Simulation summary

crystal & symmetry & functional & result \\
\hline
Ba3AlO5(111) & Pnma & r2SCAN meta-GGA & surface energy 0.66 J/m² \\
GaNbO3 & C2/m & r2SCAN meta-GGA & E_f -2.21 eV per atom \\
Ge3AsTe6(001) & P21/m & r²SCAN+D4 & WF 4.70 eV \\
orthorhombic CaZrO3 & Pnma & an optimally tuned hybrid (PBE-based) & tuned percentage of short-range HF exchange 26.1 %; second central moment of the Wannier function used in the tuning procedure 1.19 Å² \\